Computed values

the transition state for diffusion of N into the ferromagnetic Ni(111) surface (the most weakly bound atom of an adsorbed layer of 4.2 N atoms/nm² (2 per cell), with the others left on the surface, between its most stable site up to 2.15 Å deep and that 2.15 to 4.3 Å deep) was studied in rev-vdW-DF2, where its maximum host-atom displacement induced by all N atoms in the cell equals 0.28 Å and its host deformation energy E_def (per cell, all N atoms combined) equals 1.30 eV.